Computed values

HgMoNiIr [I4/mmm, No. 139] was studied in r2SCAN meta-GGA, where its bulk modulus equals 195 GPa.

Within PET-OMat-S (machine-learned potential), Cu4PbGeS4Se2 [Cm] is found to have a bulk modulus of 61 GPa.

Within DFT (PBEsol), AgAlSe2O8 [C2/m, No. 12] is found to have a bulk modulus of 45 GPa.

InAlGa2P2Sb2 [P1, No. 1] was studied in PET-OMAD-S (machine-learned potential), where its bulk modulus equals 60 GPa.